First-principles data

Formula; Symmetry; Case; Functional; Result
ordered CuI0.75Cl0.25; P-43m, no. 215; ε_biax = -1% in the (001) plane; PET-OMAD-S+D3(BJ) (machine-learned potential); "strain energy Es 0.690 meV atom⁻¹; half-trace of the in-plane stress tensor (compression negative) -0.469 GPa"
Cs2PdF3Br; Amm2, no. 38; ε_biax = -0.75% in the (001) plane; DFT-PBEsol; "strain energy Es 0.368 meV atom⁻¹; half-trace of the in-plane stress tensor (compression negative) -0.279 GPa"
LiCaCl3; Cmc21; +1.12% shear strain between [001] and [010]; PET-MAD-S 1.6+D3(BJ) (machine-learned potential); "strain energy Es 0.109 meV atom⁻¹; shearing stress 0.160 GPa"
In2Ga3AlAs6; C222, no. 21; ε_biax = -1.5% in the (001) plane; PET-MAD-S 1.6 (machine-learned potential); "strain energy Es 3.215 meV atom⁻¹; half-trace of the in-plane stress tensor (compression negative) -1.415 GPa"